Calculations on arsenopyrite-type FeAsTe with DFT-r2SCAN yield an E_form of -0.12 eV atom⁻¹.

With PBE0, we obtain for Ca3GeF2 (Cmcm) an average volume per atom of 21.7 Å^3/atom.

Calculations on Cd3Hg3Se2TeS3 (Cm) with PET-OMAD-S (machine-learned potential) yield a bulk elastic modulus of 52 GPa.

With PET-OMAD-S (machine-learned potential), we obtain for Mg2Y6Ga3Si (I4mm) an E_form of -0.47 eV atom⁻¹.

With DFT-r2SCAN, we obtain for cadmium diphosphide (CdP2) (I4122) an isotropic shear modulus μ (Hill approximation) of 28.72 GPa, a modulus of elasticity (Hill average) of 73.01 GPa, a C11 of 64.76 GPa, a C12 of 45.85 GPa, a C13 of 37.71 GPa and a C33 of 116.0 GPa.

Calculations on Cs2KTl3I6 (Cm) with MACE-MPA-0 (machine-learned potential) yield a bulk elastic modulus of 10 GPa.

Calculations on La2GeMoO8 (I-4) with WC (remark: doubtful: it includes the strain energy of another functional's geometry) yield an E_form of -2.69 eV atom⁻¹.

With DFT-r2SCAN, we obtain for Fe6Ir2RhAu3 (C2/m) a magnetization M of 1.81 μB/atom.

Calculations on CN2OS2 (P212121) (at 4 GPa) with GW (G0W0@PBEsol) yield a calculated minimum direct band gap of 4.048 eV.

With DFT-HSE06, we obtain for AlBN2 (P3m1) (at 4 GPa) a calculated minimum direct band gap of 6.716 eV.

Calculations on In6AlP7 (I-4m2) with DFT-PBEsol yield a bulk elastic modulus of 70 GPa.

With rev-vdW-DF2, we obtain for Hf2GeSb3 (P-4m2) an average volume per atom of 22.3 Å^3/atom.

Calculations on CaScCu2Pb2 (P-3m1) with r2SCAN-L yield a D(E) averaged from about 0.2 eV below to about 0.2 eV above E_F of 0.439 states/eV per atom.

Calculations on Ti (Fddd) with DFT-PBEsol (remark: without LO-TO splitting) yield a maximum zone-center phonon frequency (no LO-TO splitting) of 189 1/cm.

With DFT-HSE06, we obtain for HfNbC (Fmmm) a wavenumber of the lowest-lying optical phonon at the Brillouin zone centre (negative if imaginary) of 120.4 1/cm.

Calculations on NbCo2Cu (Fm-3m) (+0.75% biaxial strain in the (001) plane) with DFT-PBEsol yield an average volume per atom of 12.1 Å^3/atom.

With HISS, we obtain for Sn4TiS4Se6 (P3m1) (+0.75% biaxial strain in the (0001) plane) a calculated minimum direct band gap of 1.591 eV.

Calculations on SrAgO2 (C2/m) (+1.2% uniaxial strain along [001]) with DFT-r2SCAN yield an average volume per atom of 15.5 Å^3/atom.

Calculations on CaLaIn4 (Imm2) with r2SCAN+D3(BJ)-ATM yield an E_form of -0.60 eV atom⁻¹.

With r2SCAN+SOC, we obtain for TiPt2S2Se4 (Cm) (remark: doubtful: it includes the strain energy of another functional's geometry) an E_form of -0.74 eV atom⁻¹.

With r2SCAN+rVV10, we obtain for Hf3NbS8 (P-3m1) an E_form of -1.69 eV atom⁻¹.

With DFT-r2SCAN, we obtain for Mg4HgZnO6 (P-3m1) a hole effective mass m_h* harmonically averaged over directions of 1.288 m₀ and a median of the energy distribution of optical transitions of 8.408 eV.

Calculations on AlZr2Au3 (P4/mmm) with PET-OMAD-S (machine-learned potential) yield a wavenumber of the lowest-lying optical phonon at the Brillouin zone centre (negative if imaginary) of 53.83 1/cm.

Calculations on CoAl4 (I4/mmm) (+3.38% shear strain between [110] and [001]) with DFT-r2SCAN yield a D(E) averaged from about 0.2 eV below to about 0.2 eV above E_F of 0.387 states/eV per atom, a polarization-averaged intraband plasma energy of 6.434 eV, a ρ_0λ averaged over transport directions of 9.928 10⁻¹⁶ Ω m², a strain energy per atom of 3.155 meV per atom and a τ of 2.092 GPa.

With DFT (LDA), we obtain for GaTaO4 (Cmmm) (+3% uniaxial strain along [010]) a calculated minimum direct band gap of 2.048 eV.

With DFT-HSE06, we obtain for chalcopyrite ZnSnN2 (I-42d) (-1% biaxial strain in the (001) plane) a wavenumber of the lowest-lying optical phonon at the Brillouin zone centre (negative if imaginary) of 145.1 1/cm.

With HSE06+BSE, we obtain for rhombohedral lanthanum gallium oxide (R-3c) (+1.2% biaxial strain in the (0001) plane) a n(589 nm) with excitonic effects of 2.189.

With DFT-r2SCAN, we obtain for CaMgZn2Al2 (P-3m1) an average volume per atom of 19.8 Å^3/atom.

Calculations on Mg2HfO4 (Imma) with DFT-r2SCAN yield a density of 5.901 g/cm3, a ⟨d_NN⟩ of 2.031 Å, a unit-cell parameter a of 6.042 Å, a lattice parameter b of 6.267 Å, a unit cell dimension c of 8.654 Å and an average of the 6 shortest interatomic distances from the Hf site of 2.086 Å.

With QSGW, we obtain for ZnAl2GeN4 (Pm) (on the lattice of ZnAl2SnN4) a calculated bandgap energy of 3.56 eV.

Calculations on Sc4NiCu3 (P4/mmm) with optB86b-vdW yield an E_form of -0.35 eV atom⁻¹.

With rev-vdW-DF2, we obtain for Ta2PtAl3 (P63/mmc) (on the lattice of Ta2NiAl3) a D(E) averaged from about 0.4 eV below to about 0.4 eV above E_F of 0.356 states/eV per atom.